Computed values

Calculations on an In atom (bonded to 6 O; 3.95 Å from the defect) at an O vacancy holding one H (charge -1; as H on metal; the missing O was bonded to 1 In and 2 Ga; nearest metals Ga at 1.3 Å, Ga at 2.0 Å, In at 2.2 Å, Ga at 3.5 Å and Ga at 3.6 Å) in amorphous indium gallium oxide with an atomic In:Ga ratio of 1:5 with r²SCAN (remark: such values missed their lab check, which had only other elements; a learned potential made the glass; metals trap two of the electrons, and in HSE06 such forms are almost never as stable as charge +1) yield a quadrupole coupling C_Q of ¹¹⁵In of 250 MHz and a field-gradient asymmetry η of 0.73.
Calculations on the reaction Al(N(CH3)2)2(Cp)* → Al(N(CH3)2)2* + (Cp)* on Al/Ru-terminated RuAl(110) with r2SCAN+rVV10//rev-vdW-DF2 (remark: the same calculation in rev-vdW-DF2 missed its lab check; the slab's lower magnetic state isn't used) yield an energy of the transition state relative to the gas-phase reactant of -3.76 eV.
With ωB97M-V/SMD//B3LYP-D4, we obtain for the second transition state in the aqueous cleavage of the Si-Ge bond of Si(GeH3)(OH)2-GeH3 (a cluster model of SiGe) by OH⁻ (1 further explicit water, etchant at 1 mol/L, associative path; at this point: Si-Ge breaks) a Si-Ge Wiberg bond order (bond to the leaving group) of 0.40, an intrinsic atomic orbital charge on the central Si of 1.44 e and an intrinsic atomic orbital charge on the leaving Ge of -0.24 e.
Calculations on Rh(COD)(Cp)(ads) → Rh(cyclo[CH2CH2CHCHCH2CHCHCH])(Cp)(ads) + H(ads) on Rh(100) (cod: 1,5-cyclooctadiene) with harmonic transition-state theory on optB88-vdW//rev-vdW-DF2 (remark: the same calculation in rev-vdW-DF2 missed its lab check on barriers; an adsorbate's ring lies on the surface, and has nearly left its metal) yield a log10 of the backward rate constant in s⁻¹ (300 °C, per site at unit coverages) of -9.8.
Calculations on one HCl molecule in GeS2 in the amorphous state (static structure, most stable location in one simulation box, center-to-nearest-atom distance in undisturbed glass: 3.18 Å, shortest contact: H···S 2.30 Å) with r2SCAN+rVV10 (remark: a learned potential made the glass; for the intact gas, which may also react with the glass) yield a harmonic wavenumber of the guest with the glass held still (highest mode) of 2550 cm-1, a harmonic wavenumber of the guest with the glass held still (2nd highest mode) of 450 cm-1, a harmonic wavenumber of the guest with the glass held still (3rd highest mode) of 350 cm-1, a harmonic wavenumber of the guest with the glass held still (4th highest mode) of 100 cm-1, a harmonic wavenumber of the guest with the glass held still (5th highest mode) of 80 cm-1 and a harmonic wavenumber of the guest with the glass held still (6th highest mode) of 70 cm-1.
With r²SCAN, we obtain for a substitutional chlorine impurity (Cl_O) in amorphous InGaZnO4 prepared by melt quenching at 270 K/ps (substituting for O that had bonds to Ga (1.84 Å), Zn (2.05 and 2.18 Å) and In (2.14 Å), n-type limit (E_F at CBM), ½Cl2 and ½O2 reservoirs) (remark: a learned potential made the glass; not checked against measurements; one site in one model; includes a lasting rearrangement of the glass) a formation energy (charge +1) of 1.81 eV.
With PBEsol on r2SCAN geometries, we obtain for Sc on Nb's site in NbN (space group P-6m2) (rich limits set by the pure elements or spontaneous vacancies, ignoring other compounds) (remark: not checked against measurements) a solution energy (Nb-rich, Sc from bulk Sc) of -0.19 eV and a solution energy (N-rich, Sc from bulk Sc) of -2.85 eV.
With LAK with a full core hole on r2SCAN geometries, we obtain for an O atom (of a hydroxyl; neighbours Zn at 2.10 Å (which has 4 O), In at 2.18 Å (6 O), In at 2.35 Å (5 O); H at 0.996 Å; 1.0 Å from the defect) at interstitial H (charge +1; as a hydroxyl; nearest metals Zn at 2.2 Å, Zn at 2.5 Å, In at 2.6 Å, In at 2.8 Å and In at 2.8 Å) in amorphous In-Ga-Zn oxide (In:Ga:Zn = 1:1:2) (1 eV broadening, energy scale calibrated to ZnO's measured peak) (remark: such values missed their lab check; a learned potential made the glass) an onset of the O K-edge absorption (where the cross-section reaches 0.25 Mb) of 533.41 eV, a centroid of the O K-edge absorption (over 528 to 548 eV) of 539.12 eV, a peak energy of the O K-edge absorption (1st of 3 peaks) of 536.0 eV, a peak energy of the O K-edge absorption (2nd of 3 peaks) of 538.5 eV and a peak energy of the O K-edge absorption (3rd of 3 peaks) of 546.1 eV.
Calculations on a complex of one oxygen vacancy and 2 hydrogen atoms near the interface of Al2O3 on GaN(0001) (a-Al2O3/GaN(0001) Ga-face, interface 1, 4.8 Å into the a-Al2O3) with HISS (remark: one site in one model; a metastable level in HSE06; the passivant doesn't stay bonded at the defect; a nearby site is lower; a lower state of another sort isn't counted; the same calculation in HSE06 missed its lab check) yield a transition level above valence band of GaN (+4/+3) of 2.63 eV.
Calculations on Mg on Al's site next to Mg on Al's site in theta-Al2O3 (space group C2/m) (charge +1, spin 3/2, on the Al site with 4 O at a mean 1.77 Å and the Al site with 6 O at a mean 1.93 Å, about C1 symmetry, nucleus: Mg with 6 O at 1.96 to 2.12 Å, part of the defect, 2.06 Å from the atom with the most spin) with HSE (remark: the isotropic part lacks core polarization) yield a principal ²⁵Mg hyperfine value (smallest in size) of 0.53 MHz, a principal ²⁵Mg hyperfine value (middle in size) of 0.82 MHz and a principal ²⁵Mg hyperfine value (largest in size) of 0.88 MHz.
Calculations on C on a Si site at the Σ5 (210)[001] symmetric tilt grain boundary of CaF2-type NiSi2 (area per solute atom of 1.30 nm²) with r²SCAN (remark: not checked against measurements; the cut leaves faces that lie above the crystal's plain ones) yield a free-surface segregation energy from its most stable form, off the lattice sites beside an empty Si site, in bulk NiSi2 (negative if bound) (solute at its most stable site on either fracture surface) of -2.13 eV.
Calculations on a substitutional B impurity at the C site neighboring a substitutional As impurity at the Si site (BC–AsSi) in 4H-carborundum (space group P63mc) (on the quasi-cubic site of C and the quasi-cubic site of Si, net spin 1 μB at charge +1 and 0 μB at charge 0) with DD-r2SCAN (remark: the carrier changes its orbital on the way; such barriers missed their lab check, and real ones can be far lower) yield a Marcus capture barrier (hole capture at charge 0) of 0.01 eV.
With HSE, we obtain for Ca on Al's site next to O on N's site in wurtzite AlN (space group P63mc) (charge +1, spin 1/2, about C1 symmetry, nucleus: N with 4 Al at 1.86 to 1.90 Å, 2.8 Å from the atom with the most spin) an isotropic ¹⁴N hyperfine coupling a of 3.99 MHz, an axial ¹⁴N hyperfine coupling b (A∥ = a + 2b) of 3.50 MHz, a quadrupole coupling eQVzz/h of ¹⁴N of 0.17 MHz, a field-gradient asymmetry η of 0.80, a net spin on the atom (in its Voronoi cell) of 0.061 electrons and a net s spin on the atom (in its PAW sphere) of 0.002 electrons.
Calculations on a Pt atom (bonded to 1 N at 1.96 Å, 7 Pt at 2.71 to 2.83 Å and 1 Hf at 3.50 Å; bonded to the added N; in the electrode's outer plane) at interstitial N (0.9 Å outside the electrode's outer plane) in a stack of HfO2 (amorphous) between the (111) faces of two platinum electrodes with PBEsol ΔSCF on r2SCAN geometries (remark: atoms' shifts narrowly missed their lab check; one small model of the interface; the stack has a lower, rebuilt form) yield a core-level Pt 4f binding-energy shift (relative to the mean line inside the electrode without the defect) of 0.42 eV, an initial-state part of the Pt 4f shift (relative to the mean line inside the electrode without the defect) of 0.09 eV and a final-state (screening) part of the Pt 4f shift (relative to the mean line inside the electrode without the defect) of 0.33 eV.
With r²SCAN, we obtain for N on O's site with added F near the interface of amorphous Al2O3 on amorphous InGaZnO4 (6.5 Å into the amorphous InGaZnO4 from interface 1) (remark: one site in one model; includes a wider rearrangement of the stack; its depth differs with its charge; not checked against measurements) a binding energy (positive if bound) relative to a free F atom (charge +1 before and after) of 4.13 eV, a binding energy (positive if bound) relative to a free F atom (charge 0 before and after) of 4.52 eV and a binding energy (positive if bound) relative to a free F atom (Fermi level at the CBM of amorphous InGaZnO4) of 3.98 eV.
Calculations on a substitutional Te impurity at the As site neighboring a substitutional Si impurity at the Al site (TeAs–SiAl) in zinc-blende aluminium arsenide (space group F-43m) (charge 0, atom: Si with 3 As at 2.41 Å and 3 Al at 2.93 to 2.94 Å, part of the defect) with HSE06 ΔSCF on r2SCAN geometries (remark: such values missed their lab check; one k-point can split like atoms by about 0.3 eV; the frozen core may make Si's shifts 10 to 20% too large) yield a core-level Si 2p binding-energy shift (relative to Si on Al's site at charge +1) of -1.59 eV.